{"compound": "amorphous HfO2 surface with an OH density of 6.7 nm⁻²", "system": "reaction O-H* + SiH3Cl → O-SiH3* + HCl, lateral cell area: 1.19 nm²", "method": "r2SCAN+rVV10", "remark": "not checked against measurements; one patch of a glass that a learned potential made; other bonds change too", "reaction energy (from the separated reactants to the adsorbed products) [eV]": -0.52, "reaction energy (from the separated reactants to the separated products) [eV]": -0.13, "desorption energy of the gaseous product [eV]": 0.39}